First-principles data

Calculations on the reaction C6H15O3Si* + H2 → Si(nPr)(OMe)3 + H* at a full inhibitor layer of trimethoxy(propyl)silane (bound by Si(nPr)(OMe)3 → SiC6H15O3* + ½ H2; 1.9 per nm²) on clean Ru(0001) surface (1.57 nm² surface unit cell, gas-phase pressure of 10 Pa) with transition-state theory on rev-vdW-DF2//r²SCAN+rVV10 (remark: r2SCAN+rVV10 missed its lab check on layers' densities and losses; a barrierless path may exist; a higher saddle may lie on the way; the reference surface relaxed to a lower form) yield a log10 kr (reverse reaction, kr in s⁻¹) at 250 °C of 9.6 and a log10 of the reactive sticking coefficient at 250 °C of -0.4.

Calculations on an O atom (bonded to 4 In; to 3 In without the defect; 3.99 Å from the defect) at interstitial H (charge -1; as H on metal; nearest metals In at 1.8 Å, In at 2.1 Å, Ga at 2.9 Å, In at 3.0 Å and Ga at 3.4 Å) in In-Ga-Zn oxide (amorphous, 2:3:1 metal atomic ratio) with HSE06 on r²SCAN geometries (remark: such values missed their lab check; a learned potential made the glass; usually not the lowest form at this charge; the sign means little, as η is near 1) yield a ¹⁷O C_Q of -2.99 MHz.

Calculations on the aqueous cleavage of the Si-O bond of Si(NH2)(OH)2-OSiH3 (a cluster model of silicon oxynitride) by HF (3 further explicit waters, etchant at 1 mol/L, associative path) with ωB97M-V/C-PCM//B3LYP-D4 (remark: this method missed its lab check; probably overstates the barrier, as another protonated group would leave first) yield a ΔG‡ at 25 °C (maximum rise in G from the reactants or any prior minimum) of 79.5 kJ/mol and a log10 of the per-bond transition state theory rate in s⁻¹ at 25 °C in 1 M etchant of -1.1.

Calculations on a free-standing (110) film of 8 cation layers cut from cubic (fluorite, Fm-3m) CeO2 (with 1 × (O replaced by 2 F) on each face per 42 Å² cell) with r²SCAN+rVV10 (remark: not checked against measurements) yield a mean nearest-neighbor cation–anion distance in cation layer 1 from the surface (two-face average) of 2.259 Å, a mean nearest-neighbor cation–anion distance in cation layer 2 from the surface (two-face average) of 2.343 Å, a mean nearest-neighbor cation–anion distance in cation layer 3 from the surface (two-face average) of 2.350 Å and a mean nearest-neighbor cation–anion distance in cation layer 4 from the surface (two-face average) of 2.350 Å.

With r²SCAN + Landauer transport, we obtain for the CsCl-type RuAl Σ3 (112)[1-10] symmetric tilt boundary with Ag replacing Ru (with 1.15 solute atoms per square nanometre) (remark: this method missed its lab check on pure metals' clean boundaries; the solute hardly binds there; the solute's site lies off the boundary plane; may not be converged) a solute-induced increase in specific grain boundary resistance of 0.036 fΩ m², a specific resistance of 0.691 fΩ m², a mean electron reflectivity of 48.5 % and a Landauer conductance per unit cross-sectional area of 0.7013 ×10¹⁵ S/m².

With a collision-limit estimate on CCSD(T)//PBE0-D3(BJ), we obtain for the gas-phase reaction GeH3(OEt) → GeH3 + OEt (remark: not checked against measurements) a maximum possible log10 k∞ at 200 °C, k∞ in s⁻¹ of -21.8, a maximum possible log10 k∞ at 300 °C, k∞ in s⁻¹ of -14.7 and a maximum possible log10 k∞ at 400 °C, k∞ in s⁻¹ of -9.7.

Calculations on the etch step (*N)2(*NH)Si(OCH3) + H2O(g) → (*N)2Si(OCH3)(OH)···*NH2 (H2O adding across the Si-N back bond (to *NH)) on (0001) face of beta-Si3N4 carrying 6.0 NH2 and 6.0 NH groups per square nanometer (1.50 nm² surface cell) with r²SCAN+rVV10 (remark: this method missed its lab check on barriers) yield a ΔE‡ relative to the adsorbed reactants of 1.93 eV, an energy of the transition state with respect to the infinitely separated reactants of 1.40 eV and a reverse barrier height of 0.58 eV.

With B2GP-PLYP-D3(BJ)//ωB97X-D3(BJ), we obtain for the electron-induced heterolytic cleavage PH2Br → PHBr⁺ + H⁻ in the gas phase (remark: not checked against measurements) a thermochemical threshold Eth(0 K) of 11.56 eV.

With rev-vdW-DF2, we obtain for the cyclo[C(CF3)CHC(CF3)OSiHO] surface species on rhodium (111) a net adsorbate charge (Bader partitioning of the electron density) of 0.06 e, a ΔΦ upon adsorption (1 adsorbate per 1.57 nm²) of 0.15 eV and a highest-frequency harmonic mode of the adsorbate of 2987 1/cm.

With PBEsol (partly with r²SCAN force constants) + T-matrix and Boltzmann transport, we obtain for lead replacing aluminum in sapphire (Al2O3) (defect charge +1, concentration 1e20 cm⁻³, carrier-phonon scattering not included) (remark: the same calculation in r2SCAN missed its lab check on dopants that give free carriers; the defect's scattering is probably a little low) a mean inverse phonon lifetime at 2 THz from defect-induced force-constant changes alone of 0.30 ns⁻¹, a mean inverse phonon lifetime at 3 THz from defect-induced force-constant changes alone of 1.7 ns⁻¹, a mean inverse phonon lifetime at 4 THz from defect-induced force-constant changes alone of 6.4 ns⁻¹, a mean inverse phonon lifetime at 6 THz from defect-induced force-constant changes alone of 70 ns⁻¹, a mean inverse phonon lifetime at 8 THz from defect-induced force-constant changes alone of 100 ns⁻¹ and a mean inverse phonon lifetime at 12 THz from defect-induced force-constant changes alone of 130 ns⁻¹.

With ωB97M(2)//PBE0-D3(BJ), we obtain for the gas-phase reaction Mo(NtBu)2(StBu)2 + NH3 → Mo(NtBu)2(NH2)(StBu) + tBuSH (remark: not checked against measurements; the barrier from the reactants' complex may be much higher) a ΔH^‡ at 298 K for one step, referenced to isolated reactants of 89.8 kJ/mol.

With DFT-r2SCAN, we obtain for nickel replacing molybdenum in Mo2C (Pbcn) (remark: not checked against measurements) an E_sol(Ni), μ_Ni = E_bulk(Ni), μ_Mo = E_bulk(Mo) of 1.14 eV.